DFT results

antiparallel bilayer of CdBr2 on InSe with its upper layer shifted 5/6 of the cell's long diagonal from AbbA AcB stacking, sites lettered from the bottom, anions in capitals, strained to a common lattice, AbbA BaC is at 1/3; r2SCAN+rVV10 (remark: not checked against measurements); energy relative to AbbA BaC stacking 46.63 meV per unit cell; interlayer spacing between the facing atomic planes 3.587 Å; electrostatic potential step (vacuum above minus below) 38.2 mV
an antiparallel bilayer of SnSe2 on GaSe in AbbA CbA stacking, sites lettered from the bottom, anions in capitals, strained to a common lattice; rev-vdW-DF2 (remark: not checked against measurements; sensitive to the choice of valence shells); energy relative to AbbA BaC stacking -9.15 meV per unit cell; interlayer spacing between the facing atomic planes 3.061 Å